Ba2Pd4Bi3Sb (P-4m2) by r2SCAN+rVV10 → mass density 9.39 g/cm3
Ta4SnGeC2 (P-6m2) by r²SCAN → interband contribution to ε2 at 3 eV 13, interband contribution to ε2 at 5 eV 12
InLa₂Pd₄Si₃ (P4̄m2, no. 115) by r²SCAN → bulk resistivity times mean free path along the axis where the product is largest 30.0 ×10⁻¹⁶ Ω m²
Ga₄Hf₃ (Cmcm, no. 63) by r²SCAN → density of states at the Fermi energy 0.43 per eV per atom
Au8ZnAl2 (P-1) by r²SCAN → bulk resistivity times mean free path along the axis where the product is largest 19.2 ×10⁻¹⁶ Ω m²
Al₃FeNb₂ (P6₃/mmc, no. 194) by r²SCAN → stiffness coefficient c11 307 GPa, stiffness coefficient c12 82.0 GPa, stiffness coefficient c13 88.1 GPa, stiffness coefficient c33 291 GPa, stiffness coefficient c44 111 GPa
AsNiSn (P2₁/c, no. 14) by r²SCAN → density of states at the Fermi energy including spin-orbit interaction 0.19 per eV per atom
Sr3Ca (Pm-3m) by r²SCAN → density of states at the Fermi energy 0.81 per eV per atom